## diamond(001) (2×1), H-covered apart from the site, reaction SiH3* → SiH2* + H* (decomposition of an adsorbed fragment; the group's H moves to a surface C atom that is bonded to its site) at the two atoms of one dimer (C-SiH3 and bare C), surface cell area 1.01 nm²
transition-state theory on ωB97M-V//r2SCAN+rVV10 results
remark: r2SCAN+rVV10 missed its lab check on barriers
decadic logarithm of the kinetic constant for passing over the barrier, k in s⁻¹, at 700 °C: 7.5
decadic logarithm of the kinetic constant for passing over the barrier, k in s⁻¹, at 900 °C: 8.4
decadic logarithm of the kinetic constant for passing over the barrier, k in s⁻¹, at 1100 °C: 9.1

## amorphous In-Zn oxide (In:Zn = 1:1), Zn atom (neighbours O at 1.87, 1.93 and 2.15 Å; H at 1.54 Å; nearest metal Zn at 2.83 Å; 1.54 Å from the defect) at an O vacancy with one H 3.6 Å away (charge -1; as H on metal; the missing O was bonded to 1 In and 3 Zn; the metals nearest to the vacant site are In at 2.0 Å, Zn at 2.1 Å, In at 2.4 Å, In at 2.6 Å and Zn at 3.1 Å)
HSE06 on r2SCAN geometries results
remark: such values missed their lab check; a learned potential made the glass; it may ionize in a larger cell; metals trap two of the electrons, and in HSE06 such forms are almost never as stable as charge +1
C_Q(⁶⁷Zn): 37.3 MHz
asymmetry parameter η of the electric field gradient tensor: 0.62

## baddeleyite-type HfO2, Sr incorporated on the Hf sublattice neighboring Sn incorporated on the Hf sublattice (Sr_Hf–Sn_Hf), charge -1, spin 1/2, about C1 symmetry, nucleus: Hf with 7 O at 2.04 to 2.21 Å, 2.17 Å from the atom with the most spin
HSE06 hybrid DFT results
remark: this charge is never the stable one; the isotropic part lacks core polarization
¹⁷⁷Hf A-tensor eigenvalue of smallest magnitude: -8.92 MHz
¹⁷⁷Hf HFC principal value Aii (second largest in magnitude): -9.33 MHz
largest-magnitude principal value of the ¹⁷⁷Hf hyperfine tensor: -10.6 MHz

## p(2×2) asymmetric-dimer reconstruction of clean Si(100), Si atom (in C4H12NSi; bonded to 2 H and N, and to Si of the surface) of reacted SiH2(NEt2)2 (split into C4H12NSi (on Si) and C4H10N (on Si)), at a coverage of 0.42/nm²
r2SCAN on r2SCAN+rVV10 geometries results
remark: other products may be lower
ground-state QTAIM charge of Si: 1.74 e
final-state Bader charge of Si, including the core-hole charge: 1.05 e
core-hole-induced increase in the adsorbate's Bader electron count (overestimates CT): 0.70